Simulation summary

r2SCAN + transition-state theory with r2SCAN vibrations run on Al6Re (No. 63), ideal stoichiometry (remark: this method missed its lab check on diffusion in compounds; a lower path may exist) finished: activation energy for net-transport (not tracer) diffusion of Re along the b axis at 300 °C = 4.13 eV, log₁₀(D_b / cm² s⁻¹) for net Re transport at 100 °C (non-tracer) = -54.0, log₁₀(D_b / cm² s⁻¹) for net Re transport at 300 °C (non-tracer) = -34.5, log₁₀(D_b / cm² s⁻¹) for net Re transport at 400 °C (non-tracer) = -29.2, pre-exponential factor of the net-transport (non-tracer) diffusion coefficient of Re along the b axis = 60 cm²/s, activation volume for net-transport (non-tracer) diffusion of Re along the b axis = -0.95 atomic volumes